DFT results

The band of the bend of OH bonded to two Al (the highest in wavenumber of 3 such; 6 modes per cell) at the reacting site before the step O-H* + HfCl4 → O-HfCl3* + HCl on hydroxylated α-Al2O3(0001) (15.3 bridging OH/nm²) (simulation cell of 1.4 nm²) was studied in rev-vdW-DF2 (remark: such values missed their lab check in r2SCAN+rVV10), where its harmonic freq. (intensity-weighted avg.) equals 905 cm^-1.

The band of the bend of SiH bonded to three Si (mixed with the bend of SiH bonded to Ge and two Si; 4 modes per cell) at the reacting site after the step Cl* + H* → HCl(g) (at two bonded surface atoms (Si-Cl and Ge-H)) on otherwise H-passivated (110) surface of Si (simulation cell of 1.3 nm²) was studied in rev-vdW-DF2 (remark: the product may have lower forms), where its harmonic freq. (intensity-weighted avg.) equals 602 cm^-1.

Within HSE06 at r2SCAN's lattice, the H–Mg complex (H_i–Mg_Si) in beta-Si3N4 (charge -1, C1 symmetry, local vibrational mode: the highest of 3 found about its light atoms, mainly a stretch of N-H) (remark: further local modes may be missing; rough, as the stretch pulls hard on its neighbours) is found to have a harmonic frequency of 3011 cm^-1.

The band of the N-C stretch of CH2 bonded to C and N (mixed with the N-C stretch of CH3 bonded to N; skeletal bend at Hf bonded to three N and O; 3 modes per cell) at the reacting site after the step Hf(NEtMe)4 → Hf(NEtMe)3* + NEtMe* on bare α-quartz SiO2(0001), closed by siloxane bridges (simulation cell of 1.4 nm²) was studied in r2SCAN+rVV10 (remark: such values missed their lab check in r2SCAN+rVV10; the product may have lower forms), where its harmonic freq. (intensity-weighted avg.) equals 1185 cm^-1.

The band of the Si-O stretch of OH bonded to Si (mixed with the motion of the slab's own bonds; the higher in wavenumber of 2 such; 3 modes per cell) on amorphous Si2N2O with 1.7 NH2, 3.4 OH and 3.4 NH per nm² (1.2 nm² cell) was studied in rev-vdW-DF2 (remark: such values missed their lab check in r2SCAN+rVV10; one small patch, and a learned potential made the glass), where its harmonic freq. (intensity-weighted avg.) equals 938 cm^-1.

Within HSE06 at r2SCAN's lattice, the O–H complex (O_i–H_i) in 4H-SiC (4H polytype, charge +1, Cs symmetry, local vibrational mode: the highest of 7, mainly a stretch of C-H) is found to have a harmonic frequency of 3047 cm^-1.

The band of the Hf-O stretch of O bonded to two Hf (mixed with the skeletal bend at Hf bonded to two Cl and two O; one mode per cell) at the reacting site after the step O-H* + O-HfCl3* → (O)2HfCl2* + HCl (earlier: HfCl4 binds at O-H and loses Cl as HCl) on hydroxylated (-111) face of monoclinic-phase HfO2 with singly coordinated OH at 2.3 nm⁻² and bridging OH at 2.3 nm⁻² (simulation cell of 1.3 nm²) was studied in DFT-PBEsol (remark: such values missed their lab check in r2SCAN+rVV10; the product may have lower forms; less sure, as it couples to atoms that were held), where its harmonic vibrational frequency equals 435 cm^-1.

Within RPBE at r2SCAN's lattice, the H–F complex (H_i–F_O) in ordered Hf0.5Zr0.5O2 (space group Pc) (polar orthorhombic phase, Hf and Zr in alternate (001) planes, charge -2, at a 3-fold site of O, C1 symmetry, local vibrational mode: the 2nd highest of 3) is found to have a harmonic vibrational frequency (96-site supercell, single k-point) of 1284 cm^-1.

Within PBEsol at r2SCAN's lattice, the H–Sc complex (H_i–Sc_Zr) in monoclinic ZrO2 (charge 0, C1 symmetry, local vibrational mode: the highest of 3, mainly a stretch of O-H) (remark: rough, as the stretch pulls hard on its neighbours) is found to have a harmonic frequency of 3103 cm^-1.

Within DFT-PBEsol, the band of the N-H stretch of weakly hydrogen-bonded NH bonded to three Al (6 modes per cell) on AlN(10-10), with one F on each top Al and one H on each top N (0.9 nm² cell) is found to have a harmonic freq. (intensity-weighted avg.) of 3264 cm^-1.

Within ωB97X-D3(BJ), gaseous CBrI2⁺ (singlet, cation of: bromodiiodomethyl radical) is found to have a harmonic vibrational frequency of mode 1 of 6 (ascending order) of 128 cm^-1, a harmonic vibrational frequency of mode 2 of 6 (ascending order) of 148 cm^-1, a harmonic vibrational frequency of mode 3 of 6 (ascending order) of 267 cm^-1, a harmonic vibrational frequency of mode 4 of 6 (ascending order) of 384 cm^-1, a harmonic vibrational frequency of mode 5 of 6 (ascending order) of 836 cm^-1 and a harmonic vibrational frequency of mode 6 of 6 (ascending order) of 879 cm^-1.